First-principles data

According to PW91, NbWO$_4$ (No. 14) (at 6 GPa) has a calculated energy band gap of 0.00 eV.

At the DFT (PBEsol) level, SnSi$_6$Ge$_7$ (No. 5) (-0.5% biaxial strain in the (100) plane) shows a calculated energy band gap of 0.44 eV.